Simulation summary

Q: What does r²SCAN give for Al2CaSb2O7 (space group R32, #155)?
A: The ΔE(VB1–VB2) is 0.69 eV.

Q: What does r²SCAN+rVV10 give for Ra2Rb2O3 (space group C2/m, #12)?
A: The ΔE(VB1–VB2) is 0.00 eV.